First-principles data

a Ge vacancy near the interface of SiO2 on Si0.5Ge0.5(001) strained to Si, 2.0 Å into the Si0.5Ge0.5 from interface 2, at a site bonded to 1 Ge + 3 Si; TASK (remark: one site in one model; one charge is only metastable; the defect moves or rebonds away from this site; includes a wider rearrangement of the stack; its rebonding leaves an atom further out short of a bond; not converged with the cell's size; the same calculation in HSE06 missed its lab check); Fermi level position above the Si0.5Ge0.5 VBM where the stable charge state changes between 0 and -3: 0.73 eV
missing germanium atom near the interface of pseudomorphic Si0.5Ge0.5 on Si(001), 3.5 Å from interface 1 on the Si0.5Ge0.5 side; HISS (remark: one site in one model; the same calculation in HSE06 missed its lab check); Fermi level position above the Si0.5Ge0.5 VBM where the stable charge state changes between -1 and -2: 0.67 eV